Calculated properties

When Ga at the In position (Ga_{In}) in chalcopyrite CuInSe2 in I-42d, No. 122 (1 in 8) is calculated with HSE06, the calculated largest gap near EF is 0.854 eV and the calculated HOMO-LUMO energy gap ΔEHL is 0.854 eV. As measured, undoped CuInSe2 (chalcopyrite, I-42d) has a band gap of 1.04 eV. When Ge substituting for Si in β-Si3N4 in P63/m (1 in 12) is calculated with PW91, the calculated largest gap near EF is 3.981 eV and the calculated HOMO-LUMO energy gap ΔEHL is 3.981 eV. Measurements on undoped Si3N4 (amorphous) find a band gap of 5.0 eV (298 K). When a (001)-oriented surface of KSbSe2 in P2/c, No. 13 (6.3 Å film) is calculated with PBEsol, the conduction band minimum below the vacuum level is 3.95 eV. We ran PBE on a (11-20)-oriented surface of CSi3 in R3m, No. 160 (8.3 Å film) and found that its workfunction is 4.55 eV.